{"formula": "Y₃Mg₃Co", "sg": "Fd3̄m, no. 227", "xc": "r2SCAN", "4d-projected local density of states at the Fermi level per eV per yttrium atom": 1.09, "3d-projected local density of states at the Fermi level per eV per cobalt atom": 0.48}
{"formula": "KBCF₆", "sg": "P2₁/c, no. 14", "xc": "r²SCAN + spin-orbit coupling", "spin splitting ΔEVB [meV]": 0.00, "valence-band spin-splitting coefficient α [eV Å]": 0.00, "SOC-induced conduction-band spin splitting [meV]": 0.00, "spin-splitting strength α in the conduction band [eV Å]": 0.00}